Simulation summary

1. Cs₄UO₁₁C₃ (C2/c): r²SCAN shifted to the HSE06 gap direct-transition absorption onset at α = 1 × 10⁴ cm⁻¹ 4.18 eV, calculated absorption onset energy minus bandgap 0.00 eV, direct-transition absorption onset at α = 10 × 10⁴ cm⁻¹ 4.95 eV, α_direct at λ = 589 nm 0.00 per μm, photovoltaic efficiency limit of a 0.5 μm film from direct optical transitions 0.0 %
2. BaHfB₂O₆ (R3̄): r²SCAN shifted to the HSE06 gap direct-transition absorption onset at α = 1 × 10⁴ cm⁻¹ 7.16 eV, calculated absorption onset energy minus bandgap 0.54 eV, direct-transition absorption onset at α = 10 × 10⁴ cm⁻¹ 7.36 eV, α_direct at λ = 589 nm 0.00 per μm, photovoltaic efficiency limit of a 0.5 μm film from direct optical transitions 0.0 %
3. Na5InCl8 (Cmmm): r²SCAN+rVV10 shifted to the HSE06 gap direct-transition absorption onset at α = 1 × 10⁴ cm⁻¹ 5.32 eV, calculated absorption onset energy minus bandgap 0.14 eV, direct-transition absorption onset at α = 10 × 10⁴ cm⁻¹ 5.70 eV, α_direct at λ = 589 nm 0.00 per μm, photovoltaic efficiency limit of a 0.5 μm film from direct optical transitions 0.0 %
4. CeSrLi₂F₈ (I4̄): r²SCAN shifted to the HSE06 gap direct-transition absorption onset at α = 1 × 10⁴ cm⁻¹ 4.81 eV, calculated absorption onset energy minus bandgap 0.01 eV, direct-transition absorption onset at α = 10 × 10⁴ cm⁻¹ 4.86 eV, α_direct at λ = 589 nm 0.00 per μm, photovoltaic efficiency limit of a 0.5 μm film from direct optical transitions 0.0 %
5. PuMg₃Li₂O₆ (C2/m): r²SCAN shifted to the HSE06 gap direct-transition absorption onset at α = 1 × 10⁴ cm⁻¹ 3.69 eV, calculated absorption onset energy minus bandgap 0.14 eV, direct-transition absorption onset at α = 10 × 10⁴ cm⁻¹ 6.42 eV, α_direct at λ = 589 nm 0.00 per μm, photovoltaic efficiency limit of a 0.5 μm film from direct optical transitions 0.6 %
6. Sr2MnGaO5 (Fmmm): r²SCAN+U shifted to the HSE06 gap direct-transition absorption onset at α = 1 × 10⁴ cm⁻¹ 3.29 eV, calculated absorption onset energy minus bandgap 0.34 eV, direct-transition absorption onset at α = 10 × 10⁴ cm⁻¹ 3.87 eV, α_direct at λ = 589 nm 0.00 per μm, photovoltaic efficiency limit of a 0.5 μm film from direct optical transitions 2.2 %
7. FeRbF₄ (Pmmn): r²SCAN+U shifted to the HSE06 gap direct-transition absorption onset at α = 1 × 10⁴ cm⁻¹ 4.87 eV, calculated absorption onset energy minus bandgap 0.00 eV, direct-transition absorption onset at α = 10 × 10⁴ cm⁻¹ 5.76 eV, α_direct at λ = 589 nm 0.00 per μm, photovoltaic efficiency limit of a 0.5 μm film from direct optical transitions 0.0 %
8. Rb2InRhO4 (P-3m1): r²SCAN shifted to the HSE06 gap direct-transition absorption onset at α = 1 × 10⁴ cm⁻¹ 3.20 eV, calculated absorption onset energy minus bandgap 0.09 eV, direct-transition absorption onset at α = 10 × 10⁴ cm⁻¹ 3.25 eV, α_direct at λ = 589 nm 0.00 per μm, photovoltaic efficiency limit of a 0.5 μm film from direct optical transitions 2.8 %